First-principles data

A F-for-P substitution in InP (1×10²⁰ cm⁻³ defects in the +2 charge state, F displaced from the lattice site on relaxation, without phonon–carrier scattering) was studied in PBEsol (partly with r²SCAN force constants) + T-matrix and Boltzmann transport (remark: the same calculation in r2SCAN missed its lab check on dopants that give free carriers; the defect's scattering is probably a little low; rough, as an atom is too loosely held to be harmonic), where its drop in κ_lat at T = 300 K equals 78 % and its defect-induced thermal resistivity at 300 K equals 69 m K/kW. Within HSE06 (partly with r²SCAN force constants) + T-matrix and Boltzmann transport, H in an interstitial position in cubic diamond (C) ([defect] = 1×10²⁰ cm⁻³, q = -1, ignoring scattering from mobile carriers) (remark: the same calculation in r2SCAN missed its lab check on dopants that give free carriers; from a small supercell, whose images affect the defect strongly) is found to have a drop in κ_lat at T = 300 K of 54 % and a defect-induced thermal resistivity at 300 K of 0.46 m K/kW. Within PBEsol (partly with r²SCAN force constants) + T-matrix and Boltzmann transport, Sb on In's site in bixbyite In2O3 in Ia-3 (S6-symmetric In site, charge +2, no free-carrier scattering, 1e20 defects/cm³) (remark: the same calculation in r2SCAN missed its lab check on dopants that give free carriers; the defect's scattering is probably a little low) is found to have a drop in κ_lat at T = 300 K of 4.5 % and a defect-induced thermal resistivity at 300 K of 3.7 m K/kW. A Ti-for-Si substitution in 4H-SiC in P63mc (4H polytype, quasi-cubic Si site, charge q = 0, defect density 1 × 10²⁰ cm⁻³, orientation-averaged) was studied in r²SCAN + T-matrix and Boltzmann transport (remark: this method missed its lab check), where its drop in κ_lat at T = 300 K equals 44 % and its defect-induced thermal resistivity at 300 K equals 1.9 m K/kW. Within HSE06 (partly with r²SCAN force constants) + T-matrix and Boltzmann transport, a C-for-Al substitution in α-Al2O3 (charge state 0, 1 unpaired spin, C displaced from the lattice site, defect density 1e20 cm⁻³, directional average) (remark: the same calculation in r2SCAN missed its lab check; leaves out scattering by the defect's spin or reorientation) is found to have a drop in κ_lat at T = 300 K of 16 % and a defect-induced thermal resistivity at 300 K of 5.2 m K/kW. Within HSE06 (partly with r²SCAN force constants) + T-matrix and Boltzmann transport, a C-for-Al substitution in zinc-blende AlP in F-43m ([defect] = 1×10²⁰ cm⁻³, q = +1, ignoring scattering from mobile carriers) (remark: the same calculation in r2SCAN missed its lab check on dopants that give free carriers; the defect's scattering is probably a little low) is found to have a drop in κ_lat at T = 300 K of 40 % and a defect-induced thermal resistivity at 300 K of 6.3 m K/kW. A La-for-Al substitution in AlAs (neutral point defects, number density 1·10²⁰ cm⁻³) was studied in PBEsol (partly with r²SCAN force constants) + T-matrix and Boltzmann transport (remark: the same calculation in r2SCAN missed its lab check; from a small supercell, whose images affect the defect strongly), where its drop in κ_lat at T = 300 K equals 70 % and its defect-induced thermal resistivity at 300 K equals 33 m K/kW. Within PBEsol (partly with r²SCAN force constants) + T-matrix and Boltzmann transport, a Na-for-Ga substitution in GaN (direction-averaged, q = -2, n_def = 1e20 cm⁻³, carrier-phonon scattering not included) (remark: the same calculation in r2SCAN missed its lab check on dopants that give free carriers; the defect's scattering is probably a little low) is found to have a drop in κ_lat at T = 300 K of 43 % and a defect-induced thermal resistivity at 300 K of 3.4 m K/kW. Within PBEsol (partly with r²SCAN force constants) + T-matrix and Boltzmann transport, a Be-for-Ga substitution in rhombohedral ZnInGaO4 in R3m (ordered cell, q = -1, no phonon-electron scattering, n_def = 1e20 cm⁻³, isotropic average) (remark: the same calculation in r2SCAN missed its lab check on dopants that give free carriers; the defect's scattering is probably a little low; the real, disordered material conducts heat much less well; probably a little high, from the phonon mesh) is found to have a drop in κ_lat at T = 300 K of 15 % and a defect-induced thermal resistivity at 300 K of 7.5 m K/kW. A P-for-O substitution in monoclinic Ga2O3 (O site (CN = 3, 2 tetrahedral Ga neighbors), Q = +1, P off-site after relaxation, w/o free-carrier scattering, defect conc. 1E20/cm3, directional avg.) was studied in PBEsol (partly with r²SCAN force constants) + T-matrix and Boltzmann transport (remark: the same calculation in r2SCAN missed its lab check on dopants that give free carriers; the defect's scattering is probably a little low; probably a little high, from the phonon mesh), where its drop in κ_lat at T = 300 K equals 20 % and its defect-induced thermal resistivity at 300 K equals 15 m K/kW. Within HSE06 (partly with r²SCAN force constants) + T-matrix and Boltzmann transport, a N-for-As substitution in cubic BAs in F-43m (neutral point defects, number density 1·10²⁰ cm⁻³) (remark: the same calculation in r2SCAN missed its lab check) is found to have a drop in κ_lat at T = 300 K of 86 % and a defect-induced thermal resistivity at 300 K of 3.6 m K/kW. A Bi substitutional in Si ([defect] = 1×10²⁰ cm⁻³, q = +1, ignoring scattering from mobile carriers) was studied in r²SCAN + T-matrix and Boltzmann transport (remark: this method missed its lab check on dopants that give free carriers), where its drop in κ_lat at T = 300 K equals 64 % and its defect-induced thermal resistivity at 300 K equals 11 m K/kW. An Al-for-Ga substitution in GaAs (neutral point defects, number density 1·10²⁰ cm⁻³) was studied in HSE06 (partly with r²SCAN force constants) + T-matrix and Boltzmann transport (remark: the same calculation in r2SCAN missed its lab check), where its drop in κ_lat at T = 300 K equals 14 % and its defect-induced thermal resistivity at 300 K equals 3.4 m K/kW. Within r²SCAN + T-matrix and Boltzmann transport, Na in an interstitial position in zinc-blende GeSi in F-43m (ordered host, 1×10²⁰ defects per cm³ in charge state +1, excluding free-carrier scattering) (remark: this method missed its lab check on dopants that give free carriers; the real, disordered material conducts heat much less well) is found to have a drop in κ_lat at T = 300 K of 33 % and a defect-induced thermal resistivity at 300 K of 3.8 m K/kW. Within PBEsol (partly with r²SCAN force constants) + T-matrix and Boltzmann transport, a F-for-O substitution in monoclinic HfO2 in P21/c (threefold-coordinated O site, +1 charge state, free-carrier scattering neglected, defect concentration 1×10²⁰ cm⁻³, directionally averaged) (remark: the same calculation in r2SCAN missed its lab check on dopants that give free carriers; the defect's scattering is probably a little low; the host's anharmonic force constants fit less well than usual) is found to have a drop in κ_lat at T = 300 K of 3.9 % and a defect-induced thermal resistivity at 300 K of 3.1 m K/kW. A Br substitutional in Ge ([defect] = 1×10²⁰ cm⁻³, q = +1, ignoring scattering from mobile carriers) was studied in HSE06 (partly with r²SCAN force constants) + T-matrix and Boltzmann transport (remark: the same calculation in r2SCAN missed its lab check on dopants that give free carriers; rough, as its electronic state depends on the k-points; rough, as an atom is too loosely held to be harmonic), where its drop in κ_lat at T = 300 K equals 54 % and its defect-induced thermal resistivity at 300 K equals 17 m K/kW. A Ge-for-In substitution in InAs ([defect] = 1×10²⁰ cm⁻³, q = +1, ignoring scattering from mobile carriers) was studied in HSE06 (partly with r²SCAN force constants) + T-matrix and Boltzmann transport (remark: the same calculation in r2SCAN missed its lab check on dopants that give free carriers; the defect's scattering is probably a little low), where its drop in κ_lat at T = 300 K equals 21 % and its defect-induced thermal resistivity at 300 K equals 9.7 m K/kW. Within HSE06 (partly with r²SCAN force constants) + T-matrix and Boltzmann transport, Sn on Al's site in AlSb in F-43m (charge +1, no free-carrier scattering, 1e20 defects/cm³) (remark: the same calculation in r2SCAN missed its lab check on dopants that give free carriers; the defect's scattering is probably a little low) is found to have a drop in κ_lat at T = 300 K of 51 % and a defect-induced thermal resistivity at 300 K of 15 m K/kW. Within HSE06 (partly with r²SCAN force constants) + T-matrix and Boltzmann transport, V_O in rutile SnO2 (defect charge q = 0, n_def = 1 × 10^20 cm^-3, orientation-averaged) (remark: the same calculation in r2SCAN missed its lab check; a lower structure may have been missed; this charge state may not be the stable one) is found to have a drop in κ_lat at T = 300 K of 40 % and a defect-induced thermal resistivity at 300 K of 14 m K/kW. V_P in GaP ([defect] = 1×10²⁰ cm⁻³, q = +1, ignoring scattering from mobile carriers) was studied in HSE06 (partly with r²SCAN force constants) + T-matrix and Boltzmann transport (remark: the same calculation in r2SCAN missed its lab check on dopants that give free carriers; the defect's scattering is probably a little low; a lower structure may have been missed; this charge state may not be the stable one; rough, as an atom is too loosely held to be harmonic), where its drop in κ_lat at T = 300 K equals 78 % and its defect-induced thermal resistivity at 300 K equals 32 m K/kW. Within PBEsol (partly with r²SCAN force constants) + T-matrix and Boltzmann transport, C on O's site in MgO in Fm-3m (charge +4, C relaxed off the site, like an interstitial beside a vacancy, no free-carrier scattering, 1e20 defects/cm³) (remark: the same calculation in r2SCAN missed its lab check on dopants that give free carriers; the defect's scattering is probably a little low) is found to have a drop in κ_lat at T = 300 K of 41 % and a defect-induced thermal resistivity at 300 K of 13 m K/kW. Within HSE06 (partly with r²SCAN force constants) + T-matrix and Boltzmann transport, a N-for-O substitution in rutile GeO2 in P42/mnm (direction-averaged, q = -1, n_def = 1e20 cm⁻³, carrier-phonon scattering not included) (remark: the same calculation in r2SCAN missed its lab check on dopants that give free carriers; the defect's scattering is probably a little low) is found to have a drop in κ_lat at T = 300 K of 4.1 % and a defect-induced thermal resistivity at 300 K of 0.80 m K/kW. Within r²SCAN + T-matrix and Boltzmann transport, a Ge-for-Sb substitution in GaSb ([defect] = 1×10²⁰ cm⁻³, q = -1, ignoring scattering from mobile carriers) (remark: this method missed its lab check on dopants that give free carriers; the defect's scattering is probably a little low) is found to have a drop in κ_lat at T = 300 K of 14 % and a defect-induced thermal resistivity at 300 K of 4.5 m K/kW. A W-for-B substitution in zinc-blende BN (charge 0, 1 unpaired e⁻, defect conc. 1E20/cm³) was studied in r²SCAN + T-matrix and Boltzmann transport (remark: this method missed its lab check; leaves out scattering by the defect's spin or reorientation; the force constants are rough), where its drop in κ_lat at T = 300 K equals 69 % and its defect-induced thermal resistivity at 300 K equals 2.8 m K/kW.